Simulation summary

* m-HfO$_{2}$, N$_{\mathrm{O}}$–N$_{\mathrm{O}}$ complex: DFT (r2SCAN) metastable (+/0) donor level above the valence band 2.17 eV, metastable (0/-) acceptor level above the valence band 1.98 eV, metastable (-/2-) double acceptor level above the valence band 1.30 eV